Calculated properties

Sc2CI2 in R-3m, No. 166 / r2SCAN+D4 / total magnetic moment per atom 0.00 Bohr magnetons per atom
Sc5Ge2 in C2/c, (11-3) surface / DFT (r2SCAN) / work function φ 3.47 eV
AgGaTeSe in I212121, No. 24 / DFT (r2SCAN) / ΔHf -0.43 eV atom⁻¹
Hf-Fe compound Hf2Fe7 in C2/m, No. 12 / Meep, on r2SCAN / extinction ratio of the wire-grid polariser at a wavelength of 248 nm 27.7 dB / wire grid polarizer transmission (248 nm) 48 %
PbSe in Pm-3m, (211) surface / r2SCAN+rVV10 (remark: perhaps lowered by a distortion) / specific surface energy 0.27 J/m^2
Al2CS in I-42d / DFT (r2SCAN) / maximum directional lattice thermal conductivity at room temperature from the Boltzmann transport equation with r2SCAN 69.46 W/m-K
barium zinc oxide Ba3ZnO4 in Pnma, No. 62 / r2SCANh / ΔHf -2.45 eV atom⁻¹
Sb4SeS2 in R-3m, No. 166 / r2SCAN+rVV10, with independent particles / imaginary part of the film's refractive index at 193 nm 1.72 / index of refraction of the film at 193 nm 0.96
NaLa(CO3)2 in Pmc21 / r2SCAN+rVV10 / total magnetic moment per atom 0.00 Bohr magnetons per atom
aluminum titanium nitride Al2Ti5N3 in R-3m, No. 166 / phonons alone in r2SCAN, at 300 K / electronic mean free path ℓ at room temperature from r²SCAN, with any spin–orbit coupling correction included 5.1 nm / electron-phonon resistivity ρe-ph at room temperature 42.89 μΩ-cm
HgGeSe in Cmme, No. 67 / r2SCAN+rVV10 / middle principal plasma frequency normalised by the highest 0.84 / fraction of incident solar radiation absorbed by a flat surface 43 % / daylight transmittance at a film thickness of 10 nm 13 % / −Re(ε)/Im(ε) at a wavelength of 633 nm 0.01 / optical reflectivity at a wavelength of 633 nm 58 % / polarised reflectance contrast ΔR at 633 nm 40 points
Ti6Si2B in P-62m / DFT (r2SCAN) / lowest principal value of ρe-ph at room temperature from r2SCAN with any correction for spin-orbit interaction 13.04 μΩ-cm